{"compound": "Ta₃CN₂", "space_group": "Ima2, No. 46", "method": "GGA-PBEsol", "formation energy from the elements [eV atom⁻¹]": -1.02}
{"compound": "tetragonal LaOCl", "space_group": "P4/nmm", "method": "PW91", "remark": "doubtful", "directional harmonic mean hole mass ⟨1/mh*⟩⁻¹ [m_0]": 1.056}
{"compound": "TiCrC₂", "space_group": "Fd-3m, No. 227", "method": "GGA-PBE", "magnetic moment per atom [μB per atom]": 0.22}
{"compound": "rhombohedral Ba₂BiTaO₆", "method": "GGA-PBE", "remark": "doubtful: it includes the strain energy of another functional's geometry", "formation energy from the elements [eV atom⁻¹]": -2.60}
{"compound": "CuAu-ordered In₀.₅Ga₀.₅P", "space_group": "P-4m2, No. 115", "method": "GGA-PBE", "mean atomic volume [Å3/atom]": 23.5}
{"compound": "ordered Mg₀.₅Zn₀.₅S₀.₇₅Se₀.₂₅", "space_group": "P3m1, No. 156", "system": "+1.6% biaxial strain in the (10-10) plane", "method": "HSE06@PBE", "calculated Eg^dir [eV]": 2.815}
{"compound": "YNbO₄", "space_group": "I-4m2, No. 119", "system": "-1% uniaxial strain along [110]", "method": "GGA-PBEsol", "mean strain normal to the load axis [%]": 0.423}
{"compound": "HfGeSi₄N₈", "space_group": "I-4, No. 82", "system": "-4.5% biaxial strain in the (001) plane", "method": "PET-MAD-S 1.6 (machine-learned potential)", "energy difference ΔE with respect to the unstrained lattice [meV atom⁻¹]": 37.46, "average in-plane stress (tensile positive) [GPa]": -12.69}